Computed values

Compound	Symmetry	Method	Dimensionless e-ph coupling constant
Sc2CoAl4Si2	I4/mmm	linear response in r2SCAN	0.16